Simulation summary

tetragonal ordered Mg0.75Zn0.25S (space group P4/mmm, tetragonal), at 6 GPa / PET-OMat-S (machine-learned potential) / volume 16.4 Å³ per atom
K2SrH2Cl2 (space group P4/mmm), at 4 GPa / PBE+D3(BJ) / lowest optical phonon at the zone centre (negative if imaginary) -430.0 cm⁻¹
thortveitite-type yttrium pyrosilicate, (100) biaxial strain, ε = +1.6% / PBE (remark: doubtful) / hole mass (harmonic mean over directions) 3.175 m_e
GeSn2ZnO4 (space group P4mm) / rev-vdW-DF2 / density 5.418 g/cm³ / mean distance to the nearest neighbour 2.112 Å / lattice constant a 3.816 Å / lattice constant c 9.248 Å / mean distance from the Ge site to its 4 nearest neighbours 2.155 Å
Sn2HfRuO6 (space group C2/m) / LAK (remark: doubtful: it includes the strain energy of another functional's geometry) / formation energy -1.94 eV per atom
tetragonal Al5Sb4Bi (space group I-4m2, tetragonal) / PET-OMAD-S (machine-learned potential) / volume 29.7 Å³ per atom
rhombohedral Al3InZn2O8 (space group R-3m, rhombohedral), at 8 GPa / r2SCAN / mean electron effective mass 0.34 electron masses
trigonal AlGa2As3 (space group P3m1, trigonal), [11-20] axis strained uniaxially by +2% / PBEsol / volume 23.2 Å³ per atom
orthorhombic MoTi2HfO8 (space group Imm2, orthorhombic) / r2SCAN+rVV10 (remark: doubtful: it includes the strain energy of another functional's geometry) / formation energy -3.19 eV per atom
tetragonal NaK2Cl3 (space group I4/mmm, tetragonal), (001) biaxial strain, ε = -1% / PET-MAD-S 1.6 (machine-learned potential) / energy relative to the unstrained cell 0.985 meV/atom / mean in-plane stress, positive in tension -0.577 GPa
SiAsCl (space group Ima2) / PBE+D2 (remark: doubtful: it includes the strain energy of another functional's geometry) / formation energy -0.09 eV per atom
trigonal PbZnPAs (space group P3m1, trigonal) / PBEsol / volume 24.7 Å³ per atom
Ag2Cl3 (space group R-3c) / SevenNet-l3i5 (machine-learned potential) / volume 24.0 Å³ per atom
triclinic ZnCd2Mg3Se6 (space group P1, triclinic), Cm site ordering, fraction of unlike pairs = 50% / GLLB-SC / calculated band gap 2.90 eV
trigonal HfZrSr2S6 (space group P-3m1, trigonal), at 4.5 GPa / PET-OMat-S (machine-learned potential) / volume 22.6 Å³ per atom
monoclinic ZrHfN2O (space group Cm, monoclinic), (010) biaxial strain, ε = +4.5% / r2SCAN / volume 12.8 Å³ per atom
rhombohedral Be2RbBO3F2 (space group R32, rhombohedral), at the lattice parameters of KBe2BO3F2 / r2SCAN+D3(BJ) (remark: doubtful) / hole mass (harmonic mean over directions) 2.583 m_e
GaB2Al3As6 (space group P31m) / PBEsol+D3(BJ) (remark: doubtful: it includes the strain energy of another functional's geometry) / formation energy -0.09 eV per atom
rhombohedral BiRbO2 (space group R-3m, rhombohedral) / r2SCAN (remark: doubtful) / hole mass (harmonic mean over directions) 1.861 m_e
orthorhombic CSi7 (space group Amm2, orthorhombic) / r2SCAN / volume 17.4 Å³ per atom
tetragonal BiCuCs2F6 (space group P4/mmm, tetragonal) / LDA (remark: doubtful: the gap is so narrow that the bands may be crossed or inverted) / calculated smallest direct gap 0.134 eV
trigonal ordered InSe0.5S0.5 (space group P-3m1, trigonal) / GW (G₀W₀@PBE) / calculated smallest direct gap 1.164 eV
cubic ordered Ta0.5Nb0.5C (space group Fd-3m, cubic) / PET-MAD-S 1.6 (machine-learned potential) / transverse speed of sound in a polycrystal 3.432 km/s / elastic Debye temperature 507.5 K
monoclinic ZrCu (space group Cm, monoclinic), [100] axis strained uniaxially by +2.4% / RPBE / density of states within about 0.2 eV of the Fermi level 0.985 states/eV per atom